Calculations on Ce6SbS12 (R-3) with r2SCAN+rVV10 yield a computed band gap of 0.0 eV.
Calculations on fresnoite-type V3Cs2O8 with HSE06 hybrid DFT yield a computed band gap of 3.1 eV.
With HSE06 hybrid DFT, we obtain for monoclinic KBaSiO4H (P21) a computed band gap of 5.7 eV.
Calculations on monoclinic C3H6NNaO4 (P21/c) with HSE06 hybrid DFT yield a computed band gap of 5.0 eV.
Calculations on KNp4O12 (Im-3m) with HSE06 hybrid DFT yield a computed band gap of 1.8 eV.
Calculations on monoclinic AuAg5F6 (C2/m) with HSE06 hybrid DFT yield a computed band gap of 1.8 eV.
Calculations on tetragonal Ni2HoGe2 (I4/mmm) with r2SCAN meta-GGA (remark: 4f levels left out) yield a computed band gap of 0.0 eV.
With HSE06 hybrid DFT, we obtain for tetragonal PbMnS2O8 (P43212) a computed band gap of 5.7 eV.
Calculations on monoclinic ReRb2O2F4 (C2/m) with HSE06 hybrid DFT yield a computed band gap of 3.4 eV.
With HSE06 hybrid DFT, we obtain for tetragonal SnPdRhSrSb (P4/nmm) a computed band gap of 0.0 eV.
With HSE06 hybrid DFT, we obtain for rhombohedral ZnCd3Rb2F12 (R-3m) a computed band gap of 0.0 eV.
With HSE06 hybrid DFT, we obtain for CaZr4(PO4)6 (R-3) a computed band gap of 6.2 eV.